Calculated properties

At the r2SCAN+rVV10 level, the etch step *Ta + *Cl → TaCl(g) (the Ta is an adatom, and takes Cl from the terrace) on Ta(110) with 0.8 Cl per nm² on its terrace (1.23 nm² cell) shows a Bader charge of the reacting Cl atom at the transition state of -0.72 e.